First-principles data

With scalar-relativistic MP2, we obtain for the Nb–Cs pair (neutral atoms, isolated) (lowest state found, E(AB) − E(A) − E(B)) (remark: not checked against measurements) a pair interaction energy at an interatomic distance of 1.4 Å of 59.35 eV, a pair interaction energy at an interatomic distance of 1.5 Å of 39.80 eV, a pair interaction energy at an interatomic distance of 1.6 Å of 26.59 eV, a pair interaction energy at an interatomic distance of 1.8 Å of 11.48 eV and a pair interaction energy at an interatomic distance of 2.6 Å of -0.308 eV.
Calculations on an isolated pair of neutral Zr and Ba atoms (lowest electronic state found, relative to the separate atoms) with scalar-relativistic PBE0 (remark: not checked against measurements) yield a pair interaction energy at an interatomic distance of 0.8 Å of 636.8 eV, a pair interaction energy at an interatomic distance of 0.9 Å of 410.5 eV, a pair interaction energy at an interatomic distance of 1 Å of 273.8 eV, a pair interaction energy at an interatomic distance of 1.1 Å of 185.2 eV, a pair interaction energy at an interatomic distance of 1.2 Å of 125.8 eV and a pair interaction energy at an interatomic distance of 1.3 Å of 86.02 eV.
With scalar-relativistic Hartree-Fock, we obtain for the Ne–Ga pair (neutral atoms, isolated) (lowest state found, E(AB) − E(A) − E(B)) (remark: not checked against measurements) a pair interaction energy at an interatomic distance of 2.8 Å of 0.113 eV.
With scalar-relativistic PBE0, we obtain for an isolated pair of neutral Kr and Cs atoms (lowest electronic state found, relative to the separate atoms) (remark: not checked against measurements) a pair interaction energy at an interatomic distance of 3.5 Å of 0.105 eV and a pair interaction energy at an interatomic distance of 3.75 Å of 0.053 eV.
Calculations on an isolated pair of neutral Fe and Te atoms (lowest electronic state found, relative to the separate atoms) with scalar-relativistic ωB97M-V (remark: not checked against measurements) yield a pair interaction energy at an interatomic distance of 0.7 Å of 646.5 eV, a pair interaction energy at an interatomic distance of 0.8 Å of 399.5 eV, a pair interaction energy at an interatomic distance of 0.9 Å of 254.5 eV, a pair interaction energy at an interatomic distance of 1 Å of 163.4 eV, a pair interaction energy at an interatomic distance of 1.1 Å of 104.0 eV and a pair interaction energy at an interatomic distance of 1.2 Å of 66.82 eV.
Calculations on the He–Kr pair (neutral atoms, isolated) (lowest state found, E(AB) − E(A) − E(B)) with scalar-relativistic PBE0 (remark: the same calculation in r2SCAN missed its lab check on noble gases' repulsion below 80 eV) yield a pair interaction energy at an interatomic distance of 2.2 Å of 0.457 eV, a pair interaction energy at an interatomic distance of 2.4 Å of 0.214 eV, a pair interaction energy at an interatomic distance of 2.6 Å of 0.096 eV, a pair interaction energy at an interatomic distance of 2.8 Å of 0.040 eV and a pair interaction energy at an interatomic distance of 3 Å of 0.015 eV.
Calculations on the S–Ga pair (neutral atoms, isolated) (lowest state found, E(AB) − E(A) − E(B)) with scalar-relativistic LDA (remark: not checked against measurements) yield a pair interaction energy at an interatomic distance of 0.2 Å of 9351.4 eV, a pair interaction energy at an interatomic distance of 0.25 Å of 5822.6 eV, a pair interaction energy at an interatomic distance of 0.3 Å of 3761.2 eV, a pair interaction energy at an interatomic distance of 0.35 Å of 2529.1 eV, a pair interaction energy at an interatomic distance of 0.4 Å of 1773.4 eV and a pair interaction energy at an interatomic distance of 0.45 Å of 1291.7 eV.
Calculations on the F–Xe pair (neutral atoms, isolated) (lowest state found, E(AB) − E(A) − E(B)) with scalar-relativistic Hartree-Fock (remark: not checked against measurements) yield a pair interaction energy at an interatomic distance of 0.2 Å of 8781.8 eV, a pair interaction energy at an interatomic distance of 0.25 Å of 5413.3 eV, a pair interaction energy at an interatomic distance of 0.3 Å of 3586.1 eV, a pair interaction energy at an interatomic distance of 0.35 Å of 2506.0 eV, a pair interaction energy at an interatomic distance of 0.4 Å of 1793.9 eV and a pair interaction energy at an interatomic distance of 0.45 Å of 1299.5 eV.
Calculations on the N–K pair (neutral atoms, isolated) (lowest state found, E(AB) − E(A) − E(B)) with scalar-relativistic LDA (remark: not checked against measurements) yield a pair interaction energy at an interatomic distance of 0.1 Å of 9881.7 eV, a pair interaction energy at an interatomic distance of 0.125 Å of 6943.9 eV, a pair interaction energy at an interatomic distance of 0.15 Å of 5132.5 eV, a pair interaction energy at an interatomic distance of 0.2 Å of 3053.8 eV, a pair interaction energy at an interatomic distance of 0.25 Å of 1932.6 eV and a pair interaction energy at an interatomic distance of 0.3 Å of 1281.0 eV.
With scalar-relativistic PBE0, we obtain for the Ag–Pt pair (neutral atoms, isolated) (lowest state found, E(AB) − E(A) − E(B)) (remark: not checked against measurements) a pair interaction energy at an interatomic distance of 0.9 Å of 446.5 eV and a pair interaction energy at an interatomic distance of 1 Å of 278.2 eV.
Calculations on an isolated pair of neutral Be and Ir atoms (lowest electronic state found, relative to the separate atoms) with scalar-relativistic LDA (remark: not checked against measurements; lacks spin-orbit coupling, which matters here) yield a pair interaction energy at an interatomic distance of 0.7 Å of 156.5 eV, a pair interaction energy at an interatomic distance of 0.8 Å of 91.66 eV, a pair interaction energy at an interatomic distance of 0.9 Å of 53.85 eV, a pair interaction energy at an interatomic distance of 1 Å of 31.53 eV, a pair interaction energy at an interatomic distance of 1.1 Å of 18.20 eV and a pair interaction energy at an interatomic distance of 1.2 Å of 10.21 eV.
Calculations on the Cl–Rh pair (neutral atoms, isolated) (lowest state found, E(AB) − E(A) − E(B)) with scalar-relativistic ωB97M-V (remark: not checked against measurements) yield a pair interaction energy at an interatomic distance of 0.25 Å of 8191.2 eV, a pair interaction energy at an interatomic distance of 0.3 Å of 5431.7 eV, a pair interaction energy at an interatomic distance of 0.35 Å of 3771.7 eV, a pair interaction energy at an interatomic distance of 0.4 Å of 2626.3 eV, a pair interaction energy at an interatomic distance of 0.45 Å of 1878.3 eV and a pair interaction energy at an interatomic distance of 0.5 Å of 1381.0 eV.
Calculations on the In–Cs pair (neutral atoms, isolated) (lowest state found, E(AB) − E(A) − E(B)) with scalar-relativistic CCSD(T) (remark: not checked against measurements) yield a pair interaction energy at an interatomic distance of 0.45 Å of 4921.5 eV, a pair interaction energy at an interatomic distance of 0.5 Å of 3639.8 eV, a pair interaction energy at an interatomic distance of 0.6 Å of 2049.8 eV, a pair interaction energy at an interatomic distance of 0.7 Å of 1212.3 eV, a pair interaction energy at an interatomic distance of 0.8 Å of 769.8 eV and a pair interaction energy at an interatomic distance of 0.9 Å of 490.5 eV.
Calculations on the Ar–In pair (neutral atoms, isolated) (lowest state found, E(AB) − E(A) − E(B)) with scalar-relativistic CCSD(T) (remark: not checked against measurements) yield a pair interaction energy at an interatomic distance of 2.2 Å of 2.025 eV, a pair interaction energy at an interatomic distance of 2.4 Å of 1.045 eV, a pair interaction energy at an interatomic distance of 2.6 Å of 0.529 eV, a pair interaction energy at an interatomic distance of 2.8 Å of 0.254 eV, a pair interaction energy at an interatomic distance of 3 Å of 0.108 eV and a pair interaction energy at an interatomic distance of 3.25 Å of 0.022 eV.
Calculations on the Kr–Cd pair (neutral atoms, isolated) (lowest state found, E(AB) − E(A) − E(B)) with scalar-relativistic Hartree-Fock (remark: not checked against measurements) yield a pair interaction energy at an interatomic distance of 2.2 Å of 3.409 eV, a pair interaction energy at an interatomic distance of 2.4 Å of 2.043 eV, a pair interaction energy at an interatomic distance of 2.6 Å of 1.266 eV, a pair interaction energy at an interatomic distance of 2.8 Å of 0.801 eV, a pair interaction energy at an interatomic distance of 3 Å of 0.512 eV and a pair interaction energy at an interatomic distance of 3.25 Å of 0.293 eV.
With scalar-relativistic CCSD(T), we obtain for the F–La pair (neutral atoms, isolated) (lowest state found, E(AB) − E(A) − E(B)) (remark: not checked against measurements) a pair interaction energy at an interatomic distance of 0.2 Å of 9019.9 eV, a pair interaction energy at an interatomic distance of 0.25 Å of 5541.8 eV, a pair interaction energy at an interatomic distance of 0.3 Å of 3667.4 eV, a pair interaction energy at an interatomic distance of 0.4 Å of 1805.0 eV, a pair interaction energy at an interatomic distance of 0.45 Å of 1298.5 eV and a pair interaction energy at an interatomic distance of 0.5 Å of 954.4 eV.
With scalar-relativistic r2SCAN, we obtain for an isolated pair of neutral Fe and Au atoms (lowest electronic state found, relative to the separate atoms) (remark: not checked against measurements) a pair interaction energy at an interatomic distance of 1.4 Å of 25.21 eV, a pair interaction energy at an interatomic distance of 1.5 Å of 15.43 eV, a pair interaction energy at an interatomic distance of 1.6 Å of 8.678 eV, a pair interaction energy at an interatomic distance of 1.8 Å of 1.491 eV, a pair interaction energy at an interatomic distance of 2 Å of -1.397 eV and a pair interaction energy at an interatomic distance of 2.2 Å of -2.381 eV.
Calculations on the Br–In pair (neutral atoms, isolated) (lowest state found, E(AB) − E(A) − E(B)) with scalar-relativistic r2SCAN (remark: not checked against measurements) yield a pair interaction energy at an interatomic distance of 0.7 Å of 849.3 eV, a pair interaction energy at an interatomic distance of 0.8 Å of 520.0 eV, a pair interaction energy at an interatomic distance of 0.9 Å of 317.4 eV, a pair interaction energy at an interatomic distance of 1 Å of 196.9 eV, a pair interaction energy at an interatomic distance of 1.1 Å of 125.1 eV and a pair interaction energy at an interatomic distance of 1.2 Å of 81.12 eV.
Calculations on the H–Si pair (neutral atoms, isolated) (lowest state found, E(AB) − E(A) − E(B)) with scalar-relativistic r2SCAN (remark: not checked against measurements) yield a pair interaction energy at an interatomic distance of 0.25 Å of 233.5 eV, a pair interaction energy at an interatomic distance of 0.3 Å of 163.2 eV, a pair interaction energy at an interatomic distance of 0.35 Å of 120.2 eV, a pair interaction energy at an interatomic distance of 0.4 Å of 91.91 eV, a pair interaction energy at an interatomic distance of 0.45 Å of 71.78 eV and a pair interaction energy at an interatomic distance of 0.5 Å of 56.58 eV.
With scalar-relativistic r2SCAN, we obtain for the Ne–As pair (neutral atoms, isolated) (lowest state found, E(AB) − E(A) − E(B)) (remark: not checked against measurements) a pair interaction energy at an interatomic distance of 2.8 Å of 0.123 eV, a pair interaction energy at an interatomic distance of 3 Å of 0.056 eV and a pair interaction energy at an interatomic distance of 3.25 Å of 0.017 eV.
With scalar-relativistic LDA, we obtain for the La–Tl pair (neutral atoms, isolated) (lowest state found, E(AB) − E(A) − E(B)) (remark: not checked against measurements) a pair interaction energy at an interatomic distance of 0.9 Å of 578.3 eV, a pair interaction energy at an interatomic distance of 1 Å of 364.0 eV and a pair interaction energy at an interatomic distance of 1.1 Å of 232.3 eV.
Calculations on the O–Ir pair (neutral atoms, isolated) (lowest state found, E(AB) − E(A) − E(B)) with scalar-relativistic ωB97M-V (remark: not checked against measurements; lacks spin-orbit coupling, which matters here) yield a pair interaction energy at an interatomic distance of 1.4 Å of -1.452 eV and a pair interaction energy at an interatomic distance of 1.5 Å of -3.529 eV.
With scalar-relativistic PBE0, we obtain for an isolated pair of neutral Ne and Ge atoms (lowest electronic state found, relative to the separate atoms) (remark: not checked against measurements) a pair interaction energy at an interatomic distance of 0.15 Å of 10676.2 eV, a pair interaction energy at an interatomic distance of 0.2 Å of 6133.2 eV, a pair interaction energy at an interatomic distance of 0.25 Å of 3929.1 eV, a pair interaction energy at an interatomic distance of 0.3 Å of 2584.0 eV, a pair interaction energy at an interatomic distance of 0.35 Å of 1747.1 eV and a pair interaction energy at an interatomic distance of 0.4 Å of 1219.3 eV.
Calculations on an isolated pair of neutral Ru and Ag atoms (lowest electronic state found, relative to the separate atoms) with scalar-relativistic MP2 (remark: not checked against measurements) yield a pair interaction energy at an interatomic distance of 1.6 Å of 14.09 eV, a pair interaction energy at an interatomic distance of 1.8 Å of 5.212 eV, a pair interaction energy at an interatomic distance of 2 Å of 0.966 eV, a pair interaction energy at an interatomic distance of 2.2 Å of -0.861 eV and a pair interaction energy at an interatomic distance of 2.4 Å of -1.499 eV.
Calculations on the Si–Br pair (neutral atoms, isolated) (lowest state found, E(AB) − E(A) − E(B)) with scalar-relativistic CCSD(T) (remark: not checked against measurements) yield a pair interaction energy at an interatomic distance of 0.2 Å of 9278.5 eV, a pair interaction energy at an interatomic distance of 0.25 Å of 5784.2 eV, a pair interaction energy at an interatomic distance of 0.3 Å of 3757.9 eV, a pair interaction energy at an interatomic distance of 0.35 Å of 2554.6 eV, a pair interaction energy at an interatomic distance of 0.4 Å of 1815.3 eV and a pair interaction energy at an interatomic distance of 0.45 Å of 1340.3 eV.
With scalar-relativistic r2SCAN, we obtain for the H–Au pair (neutral atoms, isolated) (lowest state found, E(AB) − E(A) − E(B)) (remark: not checked against measurements) a pair interaction energy at an interatomic distance of 1.3 Å of -2.600 eV.
With scalar-relativistic PBE0, we obtain for the As–Ru pair (neutral atoms, isolated) (lowest state found, E(AB) − E(A) − E(B)) (remark: not checked against measurements) a pair interaction energy at an interatomic distance of 1.3 Å of 38.09 eV, a pair interaction energy at an interatomic distance of 1.4 Å of 22.47 eV, a pair interaction energy at an interatomic distance of 1.5 Å of 12.57 eV, a pair interaction energy at an interatomic distance of 1.6 Å of 6.326 eV, a pair interaction energy at an interatomic distance of 1.8 Å of 0.099 eV and a pair interaction energy at an interatomic distance of 2 Å of -1.951 eV.
With scalar-relativistic MP2, we obtain for the Rb–Ir pair (neutral atoms, isolated) (lowest state found, E(AB) − E(A) − E(B)) (remark: not checked against measurements; lacks spin-orbit coupling, which matters here) a pair interaction energy at an interatomic distance of 1.8 Å of 2.871 eV, a pair interaction energy at an interatomic distance of 2 Å of -0.012 eV, a pair interaction energy at an interatomic distance of 2.2 Å of -0.699 eV and a pair interaction energy at an interatomic distance of 2.4 Å of -1.368 eV.
Calculations on the Cl–Ti pair (neutral atoms, isolated) (lowest state found, E(AB) − E(A) − E(B)) with scalar-relativistic CCSD(T) (remark: not checked against measurements) yield a pair interaction energy at an interatomic distance of 1.1 Å of 49.64 eV, a pair interaction energy at an interatomic distance of 1.2 Å of 32.27 eV, a pair interaction energy at an interatomic distance of 1.3 Å of 20.21 eV, a pair interaction energy at an interatomic distance of 1.4 Å of 11.95 eV, a pair interaction energy at an interatomic distance of 1.5 Å of 6.254 eV and a pair interaction energy at an interatomic distance of 1.8 Å of -1.924 eV.
With scalar-relativistic MP2, we obtain for the K–Tl pair (neutral atoms, isolated) (lowest state found, E(AB) − E(A) − E(B)) (remark: not checked against measurements; lacks spin-orbit coupling, which matters here) a pair interaction energy at an interatomic distance of 2.8 Å of 0.021 eV and a pair interaction energy at an interatomic distance of 3 Å of -0.251 eV.
With scalar-relativistic Hartree-Fock, we obtain for the B–Nb pair (neutral atoms, isolated) (lowest state found, E(AB) − E(A) − E(B)) (remark: not checked against measurements) a pair interaction energy at an interatomic distance of 0.9 Å of 60.55 eV, a pair interaction energy at an interatomic distance of 1 Å of 37.11 eV, a pair interaction energy at an interatomic distance of 1.1 Å of 22.61 eV, a pair interaction energy at an interatomic distance of 1.2 Å of 13.75 eV, a pair interaction energy at an interatomic distance of 1.3 Å of 8.385 eV and a pair interaction energy at an interatomic distance of 1.4 Å of 5.062 eV.
With scalar-relativistic r2SCAN, we obtain for the Zr–Pt pair (neutral atoms, isolated) (lowest state found, E(AB) − E(A) − E(B)) (remark: not checked against measurements) a pair interaction energy at an interatomic distance of 0.8 Å of 660.2 eV, a pair interaction energy at an interatomic distance of 0.9 Å of 394.2 eV and a pair interaction energy at an interatomic distance of 1 Å of 237.8 eV.